Simulation summary

formula; case; functional; remark; incorporation energy of ½N₂ into the O vacancy (initial charge 0, final charge -1, Fermi energy at the CBM, negative if exothermic) [eV]; incorporation energy of ½N₂ into the O vacancy (initial charge +2, final charge -1, Fermi energy at the CBM, negative if exothermic) [eV]
substitutional N at the O site in amorphous InGaZnO₄ quenched at 3 K/ps; oxygen site, original nearest neighbors: Ga 1.84 Å, In 2.06 Å, In 2.12 Å; DFT (r2SCAN); "a learned potential made the glass; not checked against measurements, and a related check on crystals missed; one site in one model"; 0.18; 0.49